Calculations on the magnesium zirconium antimonide MgZr₅Sb₃ in P6₃/mcm, No. 193 with r²SCAN yield a width of the photon-energy range with hyperbolic dispersion of 0.00 eV and an average interband dielectric loss factor ε″ over the 800–2500 nm band of 38.

Calculations on Y3Rh7Ge4 in C2/m with r²SCAN yield a width of the photon-energy range with hyperbolic dispersion of 0.00 eV and an average interband dielectric loss factor ε″ over the 800–2500 nm band of 42.

Calculations on intermetallic TaNb₆Ir in Cmmm, No. 65 with r²SCAN yield a width of the photon-energy range with hyperbolic dispersion of 0.00 eV and an average interband dielectric loss factor ε″ over the 800–2500 nm band of 59.

Calculations on Nb14InSn in Cmmm with r²SCAN yield a width of the photon-energy range with hyperbolic dispersion of 0.00 eV and an average interband dielectric loss factor ε″ over the 800–2500 nm band of 51.

With r²SCAN, we obtain for intermetallic Zn₂Ga₈Al₃ in Cmmm, No. 65 a width of the photon-energy range with hyperbolic dispersion of 0.00 eV and an average interband dielectric loss factor ε″ over the 800–2500 nm band of 92.

Calculations on intermetallic CaNi in Cmcm, No. 63 with r²SCAN yield a width of the photon-energy range with hyperbolic dispersion of 0.00 eV and an average interband dielectric loss factor ε″ over the 800–2500 nm band of 21.

With r²SCAN, we obtain for the barium palladium gold germanide Ba₂PdAu₃Ge₄ in P-4m2, No. 115 a width of the photon-energy range with hyperbolic dispersion of 0.00 eV and an average interband dielectric loss factor ε″ over the 800–2500 nm band of 29.

Calculations on MgTiRh in P4/nmm with r²SCAN yield a width of the photon-energy range with hyperbolic dispersion of 0.00 eV and an average interband dielectric loss factor ε″ over the 800–2500 nm band of 38.

With r²SCAN, we obtain for Y₈NSe₄S₃ in R-3m, No. 166 a width of the photon-energy range with hyperbolic dispersion of 0.00 eV and an average interband dielectric loss factor ε″ over the 800–2500 nm band of 28.

Calculations on the strontium bismuth oxide Sr₁₀Bi₄O₃ in I4/mmm, No. 139 with r²SCAN+rVV10 yield a width of the photon-energy range with hyperbolic dispersion of 0.00 eV and an average interband dielectric loss factor ε″ over the 800–2500 nm band of 9.2.

With r²SCAN, we obtain for intermetallic Zn₂Ga₃Sn in Cmcm, No. 63 a width of the photon-energy range with hyperbolic dispersion of 0.00 eV and an average interband dielectric loss factor ε″ over the 800–2500 nm band of 123.

Calculations on SrCoSi in P4/nmm with r²SCAN+rVV10 yield a width of the photon-energy range with hyperbolic dispersion of 0.00 eV and an average interband dielectric loss factor ε″ over the 800–2500 nm band of 21.

Calculations on ZrTi₃C₂Sb₂ in P3m1, No. 156 with r²SCAN yield a width of the photon-energy range with hyperbolic dispersion of 0.00 eV and an average interband dielectric loss factor ε″ over the 800–2500 nm band of 33.

Calculations on Ca4ZrPd5 in P4/mmm with r²SCAN yield a width of the photon-energy range with hyperbolic dispersion of 0.06 eV and an average interband dielectric loss factor ε″ over the 800–2500 nm band of 47.

With r²SCAN, we obtain for intermetallic La₂PdZn₂ in C2/m, No. 12 a width of the photon-energy range with hyperbolic dispersion of 0.00 eV and an average interband dielectric loss factor ε″ over the 800–2500 nm band of 49.

Calculations on Y4AgAu2 in R-3m with r²SCAN yield a width of the photon-energy range with hyperbolic dispersion of 0.00 eV and an average interband dielectric loss factor ε″ over the 800–2500 nm band of 38.